Calculated properties

[optB88-vdW//rev-vdW-DF2] bond scission of adsorbed CH3C(C)CHC(CH3)CH2O that gives CH3C(C)CHC(CH3)CHO* and H* on ruthenium (0001) (remark: not checked against measurements): surface reaction energy ΔE, each adsorbate in its own cell = -0.27 eV
[HSE06-D3(BJ)//r2SCAN+rVV10] β-Si3N4 (0001) slab with 6.0 surface NH2 and 6.0 surface NH per square nanometer, etch step ClF3(g) → ClF2 (near the surface, with no covalent bond to it) + F (held as an anion, near the surface but with no covalent bond to it), with none of the surface's bonds parted (the first reaction of ClF3 near the Si-N back bond (to *NH) of (*N)2(*NH)SiF), 1.50 nm² supercell (remark: not checked against measurements; its electronic state is in doubt): reaction energy relative to the separated reactants = 0.15 eV
[rev-vdW-DF2] reaction Nb(N(CH3)2)5* → Nb(CH3NCH2)(N(CH3)2)4* + H* on Si-terminated NbSi2(10-12) (remark: this method puts whole depositions too far uphill): surface reaction energy ΔE, each adsorbate in its own cell = -0.88 eV
[r2SCAN+rVV10] pristine Rh(111) surface, reaction Cu(acac)2 → Cu(acac)* + acac* (dissociative adsorption), 0.99 nm² supercell (remark: not checked against measurements; r2SCAN+rVV10's magnetism here may be an artefact): reaction energy from separated reactants to product = -3.41 eV